## TaNb$_5$C$_3$ (R3, #146), Ti-on-Ta substitution (Ti$_{Ta}$), site fraction 1/4
PET-OMat-S (machine-learned potential) results
substitution energy: -0.07 eV